Computed values

Ti₃ScN₄ in No. 194 by PBEsol -> elastic constant C33 524.2 GPa, elastic constant C44 186.4 GPa, Poisson's ratio (Hill average) 0.224, longitudinal speed of sound in a polycrystal 9.981 km/s, transverse speed of sound in a polycrystal 5.953 km/s, elastic Debye temperature 920.5 K
CoV₈ in No. 139 by PET-OMat-S (machine-learned potential) -> shear modulus (Hill average) 41.89 GPa, Young's modulus (Hill average) 116.8 GPa, elastic constant C11 288.2 GPa, elastic constant C12 126.6 GPa, elastic constant C13 139.8 GPa, elastic constant C33 275.2 GPa
Rh3Ni3Ru2Al8 in P4/mmm, +0.5% biaxial strain in the (001) plane by HSE06 -> density of states within about 0.4 eV of the Fermi level 0.241 states/eV per atom, energy relative to the unstrained cell 0.740 meV/atom, mean in-plane stress, positive in tension 1.822 GPa
Zn₃MgSr₄ in No. 123 by PBEsol -> volume 29.6 Å³/atom
HfTi2Al2N5 in R-3m by AM05+SOC -> density of states within about 0.2 eV of the Fermi level 0.258 states/eV per atom
HgAu₂SiS₃Se in No. 8, lattice parameters set to Ag₂HgSiS₃Se values by HSE06 -> calculated band gap 1.17 eV
C₄H₁₀N₂S₄ in No. 14, external pressure of 6 GPa by r²SCAN+D3(BJ) (remark: doubtful: the k-mesh, or the interpolation on it, may be too coarse) -> lattice constant a 3.071 Å, lattice constant b 9.718 Å, lattice constant c 11.96 Å, density 1.999 g/cm³, change in volume -27.10 %
In₄Cu₆AgAu in No. 156 by mBEEF -> reflectance at 589 nm 65.15 %, refractive index at 589 nm 2.442, extinction coefficient at 589 nm 4.023, refractive index at 193 nm 1.036, extinction coefficient at 193 nm 1.860
InCuCo in No. 107, external pressure of 12 GPa by optB88-vdW -> density of states within about 0.2 eV of the Fermi level 0.603 states/eV per atom, mean Fermi velocity 3.285 10⁵ m/s
ZrCdN₂ in No. 141 by DD-RSH-CAM -> calculated smallest direct gap 2.514 eV
Bi₂MgBa₂ in No. 36 by PBEsol -> volume 38.9 Å³/atom
Sn2SiGe2 in R3m by BLYP -> density of states within about 0.2 eV of the Fermi level 0.080 states/eV per atom
Fe8RuNi in P3m1 by PET-OMat-S (machine-learned potential) -> volume 10.8 Å³/atom
Zn₂AgBa in No. 166 by HSE06 -> lowest optical phonon at the zone centre (negative if imaginary) 44.42 cm⁻¹
PbGe₁₄Si in No. 156 by r²SCAN+rVV10 -> calculated band gap 0.00 eV
Al₂NiS₄ in No. 12 by PBEsol -> lattice constant a 12.11 Å, lattice constant b 3.482 Å, lattice constant c 5.919 Å, density 3.587 g/cm³, mean distance to the nearest neighbour 2.350 Å, β of the conventional cell 116.6 °